Within GFN1-xTB (tight binding), diamond-cubic Ge (space group Fd-3m) (remark: without LO-TO splitting) is found to have a highest-frequency Γ mode without LO–TO splitting of 229 cm⁻¹. When it is measured, the highest zone-centre phonon is 300.7 cm⁻¹ (diamond, single crystal, 298 K, Raman scattering). Within HSE06, rock-salt TaO (remark: without LO-TO splitting) is found to have a highest-frequency Γ mode without LO–TO splitting of 239 cm⁻¹. NaHgBiF6 (space group P3) was studied in HSE06, where its calculated minimum direct band gap equals 5.343 eV. Within GGA-PBEsol, CdBe2STe2 (space group C222) is found to have a mean atomic volume of 21 Å^3/atom. Within HSE06+D3(BJ), monoclinic NbOClBr2 (space group C2, No. 5) (-2.4% axial strain in the [100] direction) is found to have a mean atomic volume of 24 Å^3/atom. Within GGA-PBEsol, Fr2Mn2BrCl5 (space group Amm2) (+1.6% uniaxial strain along [100]) (remark: not the ground state) is found to have a mean atomic volume of 30 Å^3/atom. tetragonal AlFeMnMo (space group P4mm, No. 99) (ε_biax = +3.6% in the (100) plane, all other strains zero) was studied in MS1, where its calculated VBM–CBM gap equals 0.0 eV. Within HSE06+D3, SiBiSe3 (space group P-31m) is found to have a mean atomic volume of 28 Å^3/atom. cubic Al8Pt3Ni (space group Pm-3m, No. 221) was studied in OFR2, where its heat of formation equals -0.8 eV atom⁻¹. Within HSE12s, monoclinic BiMg2Ba4AsSb2 (space group Pm, No. 6) is found to have a calculated minimum direct band gap of 0.986 eV. tetragonal Cu2TiSb (space group P4/mmm, No. 123) was studied in GGA-PBEsol, where its Debye temperature derived from elastic moduli equals 378.6 K. Within HSE06, trigonal Zn2Au2MgSr (space group P-3m1, No. 164) is found to have a lowest zone-centre optic mode frequency (negative when imaginary) of 52.21 cm⁻¹. Within optPBE-vdW, monoclinic In2BNP2 (space group Cm, No. 8) (-1.5% axial strain in the [001] direction) is found to have a density of states N(E) averaged over approximately EF ± 0.2 eV of 0.038 states/eV per atom, a strain-induced change in total energy of 1.323 meV per atom and a uniaxial stress (+ tensile, − compressive) of -1.585 GPa. Within PET-OMAD-S (machine-learned potential), orthorhombic Ir5PdMo2 (space group Amm2, No. 38) is found to have a G_Hill of 154.4 GPa, a VRH Young's modulus of 401.9 GPa, a highest phonon frequency at q = 0 for the cell used in the calculation of 249.1 cm⁻¹, an E_mix (ref. MoIr3 and MoPd3, both P63/mmc) of 35.62 meV per atom, a νH of 0.301 and a speed of sound (longitudinal, polycrystalline) of 5.438 km/s. Within DSH, rock-salt SrSe (space group Fm-3m, No. 225) (ε_biax = -2.4% in the (001) plane) is found to have a calculated VBM–CBM gap of 3.6 eV. As measured, unstrained SrSe (NaCl type, Fm-3m) has an optical gap of 3.73 eV (300 K, absorption edge). Within r²SCAN, NaDyS2 (space group R-3m) (+2% biaxial strain in the (11-20) plane) is found to have a density of states N(E) averaged over approximately EF ± 0.2 eV of 1.084 states/eV per atom, an average Fermi velocity of 0.629 10⁵ m/s, an electron spin polarization in an energy window around EF of -100 %, a highest spin moment of any atom of 4.880 μ_B, a strain-induced change in total energy of 5.546 meV per atom and a ⟨σ∥⟩ (tension positive) of 1.891 GPa. orthorhombic MoMg3P4 (space group Pmn2_1, No. 31) was studied in vdW-DF2, where its heat of formation equals -0.5 eV atom⁻¹. Within r²SCAN, tetragonal GaZnMg4 (space group P4/mmm, No. 123) is found to have a cell parameter a of 3.245 Å, a unit-cell parameter c of 11.16 Å, a density of 3.281 g cm⁻³ and an average nearest-neighbour interatomic distance of 2.857 Å. monoclinic AlSc2N3 (space group C2/m, No. 12) was studied in r²SCAN, where its electron band mass equals 0.34 mₑ. Within r2SCAN+rVV10, triclinic Sn3Pb3Se2S4 (space group P1, No. 1) is found to have a mean nearest-neighbour (NN) distance of sulfur for a coordination number of 3 of 2.764 Å. tetragonal Zn4W2Ti5Sc (space group I4/mmm, No. 139) was studied in PBEsol+DMFT, where its max. long-lived d moment (PM state) equals 0.662 μ_B, its max. instantaneous d moment equals 1.847 μ_B and its quasiparticle mass enhancement equals 1.229. orthorhombic ordered Mg0.75Cd0.25O (space group Cmmm, No. 65) was studied in r2SCAN+D3(BJ)-ATM, where its mean atomic volume equals 10 Å^3/atom. Within GGA-PBEsol, orthorhombic GaInScMg (space group Pmmm, No. 47) is found to have a bulk modulus K of 69 GPa. Within PET-OMAD-S (machine-learned potential), tetragonal Al2CuSe4 (space group P-42m, No. 111) is found to have an elastic stiffness constant C44 of 1.10 GPa, a νH of 0.437, a speed of sound (longitudinal, polycrystalline) of 3.414 km/s, a polycrystalline transverse sound velocity of 1.143 km/s and a Debye temperature derived from elastic moduli of 137.0 K.